DFT results

We ran r2SCAN+rVV10 on CaPt₃Si₂ (calcium platinum silicide) in P6/mmm and found that its N(E) within ~0.2 eV of E_F is 0.466 states/eV per atom. We ran GGA-PBEsol on AlB4Sb5 in Imm2 and found that its theoretical electronic band gap is 0.00 eV. When ReMoPAs₃ in Cm is calculated with TASK, the N(E) within ~0.2 eV of E_F is 0.407 states/eV per atom. We ran PET-OMat-S (machine-learned potential) on the Ti-Nb compound TiNb₄ in C2/m (-1.6% uniaxial strain parallel to [100]) and found that its volume per atom is 18.0 Å³ per atom.